Calculated properties

1. bixbyite In₂O₃ (Ia-3, cubic), oxygen-site carbon adjacent to a missing oxygen atom, charge +1, spin 1/2, about C1 symmetry, nucleus: In with 5 O at 2.18 to 2.26 Å and 1 C at 2.21 Å, 2.21 Å from the atom with the most spin: r²SCAN on HSE06 geometries (remark: this charge is never the stable one; the isotropic part lacks core polarization) ¹¹⁵In isotropic hyperfine constant -78.7 MHz, anisotropic ¹¹⁵In hyperfine interaction constant b (A∥ = a + 2b) 6.79 MHz
2. layered hexagonal GaN, held flat, epitaxially strained to the (0001) plane of the wurtzite phase at -3% biaxial strain: PBEsol (remark: not checked against measurements) lattice constant a 3.087 Å, cell parameter c 5.885 Å